Computed values

According to r2SCAN ΔSCF, Cl on O's site next to Sc on Zr's site in monoclinic ZrO2 (P21/c) (charge +2, on the O site with 3 Zr at 2.05 to 2.16 Å, atom: Cl with 2 O at 1.73 to 2.25 Å, 1 Sc at 2.45 Å and 4 Zr at 2.69 to 3.25 Å, part of the defect) (remark: such values missed their lab check, which had only other elements) has a Cl 2p core-level binding energy shift relative to substitutional Cl on the O site in charge state +1 of 2.00 eV, a Cl 2p initial-state CLS vs. Cl_O (q = +1) of 2.44 eV and a final-state contribution to the Cl 2p core-level shift relative to Cl on the O site in charge state +1 of -0.44 eV.

At the RPBE-D3(0) on r2SCAN+rVV10 geometries level, an isolated O2 molecule on free-standing graphene with a di-vacancy rimmed by 4 substitutional O atoms (remark: r2SCAN+rVV10 missed its lab check on the few such cases measured) shows an energy of the physisorbed state relative to the separated adsorbate and surface of -0.131 eV.

At the HSE06 at r2SCAN's lattice level, Al_Si–C_i in 4H-SiC (4H polytype, charge +3, Cs symmetry, local vibrational mode: the 3rd highest of 7 found about its light atoms) (remark: further local modes may be missing; may lie within the host's longitudinal optical band) shows an ω_harm of 983 1/cm.

According to rev-vdW-DF2, subsurface interstitial O under the Al-terminated RuAl(100) surface (the most weakly bound atom of an adsorbed layer of 5.6 O atoms/nm² (4 per cell), with the others left on the surface, most stable site up to 2.15 Å deep) (remark: metastable, as a structure with another adatom moved lies lower) has a vibrational wavenumber of O in the frozen host (lowest of its three modes) of 524 1/cm, a frequency ν of the second stiffest of the three localized O modes with the host held fixed of 549 1/cm and an O vibrational frequency (highest of three modes, frozen lattice) of 679 1/cm.

According to HSE06-D3(BJ)//r2SCAN+rVV10 with a ωB97M-V cluster correction, the reaction SnH4(g) → SnH3* + H* (dissociative adsorption; SnH3 goes to the Sn atom and H to the Ge atom) at the two atoms of one dimer (bare Ge and bare Sn) on otherwise H-covered Ge(001)-2×1 (2.56 nm² cell) (remark: r2SCAN+rVV10 missed its lab check on barriers; the saddle covers only part of the step) has a forward reaction barrier from the adsorbed state of 0.27 eV and a ΔETS with reactants at infinite separation as reference of -0.33 eV.

At the r2SCAN+rVV10//rev-vdW-DF2 level, CHN(CH)CH2CH2N* on Co/Si-terminated CoSi2(110) (remark: the same calculation in rev-vdW-DF2 missed its lab check) shows a reaction energy to form it from the gases CH4, NH3 and H2 of 4.44 eV.

According to r2SCAN meta-GGA, a Zn atom (bonded to 4 O; 2.36 Å from the defect) at interstitial H (charge +1; as a hydroxyl; nearest metals Zn at 2.2 Å, Zn at 2.4 Å, Zn at 2.5 Å, Zn at 2.6 Å and Zn at 3.0 Å) in amorphous In-Zn-O with In:Zn = 1:5 (remark: such values missed their lab check; a learned potential made the glass; includes a lasting rearrangement of the glass) has a ⁶⁷Zn C_Q of 21.2 MHz and an EFG asymmetry parameter η of 0.51.

At the r2SCAN+rVV10 level, a zero-bias junction of w-AlN(0001) with Ti-terminated TiN(111) on both sides (8 cation planes thick, rock-salt TiN strained to fit the film, abrupt single-domain model, with 1 N added for each outermost cation at its top interface, polarized toward the top interface, planes counted from the interface that the polarization points away from) (remark: not checked against measurements) shows an out-of-plane polar offset Δz(cation–anion) at cation plane 1 of 0.59 Å, an out-of-plane polar offset Δz(cation–anion) at cation plane 2 of 0.60 Å, an out-of-plane polar offset Δz(cation–anion) at cation plane 3 of 0.60 Å, an out-of-plane polar offset Δz(cation–anion) at cation plane 4 of 0.60 Å, an out-of-plane polar offset Δz(cation–anion) at cation plane 5 of 0.60 Å and an out-of-plane polar offset Δz(cation–anion) at cation plane 6 of 0.60 Å.

According to HSE06 hybrid DFT, Be_Al–Zn_Al in wurtzite AlN (P6_3mc) (charge +1, spin 3/2, about Cs symmetry, nucleus: Be with 3 N at 1.69 to 1.77 Å, part of the defect, 2.56 Å from the atom with the most spin) (remark: a lower, rearranged state exists; a state with opposed spins is lower; the ground state is unsure) has a principal hyperfine value of Be-9, smallest in magnitude of 0.97 MHz, a principal ⁹Be hyperfine coupling of middle magnitude of 1.23 MHz and a principal ⁹Be hyperfine coupling largest in magnitude of 2.19 MHz.

At the r2SCAN-D4//ωB97X-D3(BJ) level, the product complex of the gas-phase abstraction Mo((CH3)3CN)2Cl2 + SiH3 → Mo((CH3)3CN)2Cl + SiH3Cl (S = 1/2) (remark: not checked against measurements) shows a ΔH_298 with respect to the isolated reactants of -50.9 kJ mol⁻¹.

According to rev-vdW-DF2, the reaction Ta(N(CH3)2)5(g) + 3 N2H4(g) → TaN(s) + 10 HCN(g) + 16 H2(g) (remark: this method missed its lab check, putting depositions too far uphill) has a reaction energy without zero-point or thermal corrections of 16.11 eV, a free energy of reaction, ΔGr, at 200 °C and a partial pressure of 1 bar for each gas of -2.39 eV, a free energy of reaction, ΔGr, at 300 °C and a partial pressure of 1 bar for each gas of -5.40 eV and a free energy of reaction, ΔGr, at 400 °C and a partial pressure of 1 bar for each gas of -8.44 eV.

At the r2SCAN meta-GGA level, Ga vacancy near the pseudomorphic Al0.5Ga0.5N/GaN(0001) interface (interface 2: N-polar GaN(000-1) against Al0.5Ga0.5N, site 4.2 Å into GaN with 4 N neighbours) (remark: one site in one model; the defect moves or rebonds away from this site; the same calculation in HSE06 missed its lab check) shows a spacing of the (q/q−1) and (q+1/q) charge transition levels, U_eff = ε(q/q−1) − ε(q+1/q), at q = +3 of 0.74 eV.

According to DFT (PBEsol), polar orthorhombic (Pca21) Hf0.5Zr0.5O2 with Ge on 3.12% of the cation sites and Ce on 3.12% of the cation sites (stress-free, one quasi-random Hf15Zr15GeCeO64 cell, uniform polarization reversal with oxygen crossing the cation planes, through Pbcm) (remark: not checked against measurements) has a transition-state energy for polarization switching, relative to the initial polar state of 150.8 meV per formula unit, a reaction energy of polarization switching, E_final − E_initial, without dopant rearrangement of 1.8 meV per formula unit and a ferroelectric polarization Ps along c, half of the total reversal 2P_s of 71.7 μC/cm2.

At the r2SCAN ΔSCF on r2SCAN+rVV10 geometries level, an O atom (in CH4AlO; bonded to H and Al, and to Hf of the surface; accepting an H bond from O, donating an H bond to O) of the adsorbed product of the step O-AlMe2* + H2O → O-AlMe(OH)* + CH4 (earlier: AlMe3 monomer binds at O-H and loses Me as CH4) on amorphous HfO2 with a surface OH density of 6.7 nm⁻² (surface concentration Γ = 0.84 nm⁻²) (remark: its lab check passed, but had no case like this; one small patch, and a learned potential made the glass; the product may have lower forms) shows an EB(O 1s) (adsorbate-free surface E_vac = 0, calibrated to one experimental line) of 536.51 eV, an O 1s core-level shift with respect to the substrate line of 2.16 eV, an initial-state contribution to the substrate-referenced oxygen 1s binding-energy shift of 0.96 eV and a core-hole screening contribution to the O 1s BE shift relative to the substrate signal of 1.20 eV.

At the DD-RSH-CAM level, Li_Mg in Mg3CdTe4 (P-43m) (alloy with an ordered atomic arrangement) shows a shortest Li–Te bond length, q = +1 of 2.60 Å and a distance of the Li atom from the lattice site, charge +1 of 0.55 Å.

According to transition-state theory on PBEsol, a single Zr adatom at a densely packed step edge of Rh(100) (remark: the same calculation in r2SCAN+rVV10 missed its lab check on barriers; the prefactor is assumed, and may be tenfold off) has an interlayer mass-transport rate per path, exchange mechanism, downward, at 25 °C of 9.3e-05 s⁻¹, an interlayer mass-transport rate per path, exchange mechanism, downward, at 100 °C of 0.18 s⁻¹, an interlayer mass-transport rate per path, exchange mechanism, downward, at 250 °C of 1000 s⁻¹ and an interlayer mass-transport rate per path, exchange mechanism, downward, at 400 °C of 120000 s⁻¹.

According to LAK on r2SCAN geometries, a Ga atom (bonded to 4 O; 3.16 Å from the defect) at an O vacancy (charge 0; the missing O was bonded to 1 In, 1 Ga and 1 Zn; nearest metals Ga at 1.7 Å, Zn at 1.7 Å, In at 2.9 Å, Ga at 3.1 Å and Ga at 3.2 Å) in amorphous 1:2:1 indium-gallium-zinc oxide (remark: such values missed their lab check; a learned potential made the glass; includes a lasting rearrangement of the glass) has a quadrupole interaction constant C_Q of the ⁷¹Ga nucleus of -22.7 MHz.

At the DD-PBE0 on HSE06 geometries level, S_Si–Sn_Si in c-Si (charge +1, spin 1/2, about C3v symmetry, nucleus: Sn with 3 Si at 2.53 Å and 1 S at 2.65 Å, part of the defect, 4.03 Å from the atom with the most spin) (remark: probably depends on the cell's size; the isotropic part lacks core polarization) shows a ¹¹⁹Sn isotropic hyperfine parameter of -7.54 MHz and an axial component b of the tin-119 hyperfine tensor (A∥ = A_iso + 2b) of -53.1 MHz.

According to PBEsol on HSE06 geometries, Ge_Y–Zr_Y in cubic Y2O3 (charge +1, spin 1/2, on the Y site with 6 O at a mean 2.28 Å and the Y site with 6 O at a mean 2.28 Å, about C1 symmetry, nucleus: Y with 6 O at 2.22 to 2.37 Å, 3.81 Å from the atom with the most spin) (remark: this charge is never the stable one; the isotropic part lacks core polarization) has an isotropic part of the ⁸⁹Y hyperfine tensor of -9.02 MHz and an axial component b of the ⁸⁹Y hyperfine tensor (where A∥ = a + 2b) of -0.68 MHz.

According to r2SCAN on HSE06 geometries, Li_Ga–H_i in beta-Ga2O3 (charge 0, spin 1/2, on the Ga site with 4 O at a mean 1.84 Å, about C1 symmetry, nucleus: Ga with 6 O at 1.92 to 2.08 Å, 2.0 Å from the atom with the most spin) has a local spin population from Voronoi analysis of -0.007 electrons.

At the r2SCAN+rVV10 level, a zero-bias junction of w-Ga0.67Sc0.33N(0001) with Ni-terminated NiAl(001) on both sides (single-domain ordered alloy film of 8 cation planes, less abundant cation in zigzag chains, atomically sharp contacts to CsCl-type NiAl strained to the film) (remark: the same calculation in HSE06 missed its lab check) shows an electron barrier Φe at the interface with negative bound polarization charge of 2.01 eV, a φBn at the interface where P points from the film into the electrode of 1.60 eV, a Φp (P pointing away from the interface) of 1.46 eV and a hole barrier Φh at the interface with positive bound polarization charge of 1.87 eV.

According to r2SCAN meta-GGA, a Zn atom (bonded to 5 O; to 4 O without the defect; 2.56 Å from the defect) at an O vacancy holding one H (charge +1; as H on metal; the missing O was bonded to 2 In and 2 Zn; nearest metals Zn at 1.9 Å, In at 2.3 Å, Zn at 2.6 Å, In at 2.7 Å and Zn at 3.1 Å) in amorphous In-Zn-O with In:Zn = 1:2 (remark: such values missed their lab check; a learned potential made the glass) has a ⁶⁷Zn C_Q of -24.5 MHz and an EFG asymmetry parameter η of 0.83.

According to DFT (PBEsol), ZnS, layered hexagonal, buckling suppressed by constraint, Ca dopant on 8.33% of cation sites (zero stress, one Zn44Ca4S48 special quasirandom structure (SQS)) (remark: the same calculation in HSE06 missed its lab check) has a theoretical E_gap (counting any defect levels) of 1.36 eV.

At the G0W0@ωB97X-D3(BJ)//ωB97X-D3(BJ) level, gaseous RhI3 (name: rhodium triiodide) (remark: not checked against measurements; a ground state's spin is unsure) shows a binding energy of the occupied level numbered 1 from the HOMO, degenerate sets counted once of 9.0 eV, a binding energy of the occupied level numbered 2 from the HOMO, degenerate sets counted once of 9.1 eV, a binding energy of the occupied level numbered 3 from the HOMO, degenerate sets counted once of 9.2 eV, a binding energy of the occupied level numbered 4 from the HOMO, degenerate sets counted once of 9.8 eV, a binding energy of the occupied level numbered 5 from the HOMO, degenerate sets counted once of 11.8 eV and a binding energy of the occupied level numbered 6 from the HOMO, degenerate sets counted once of 11.9 eV.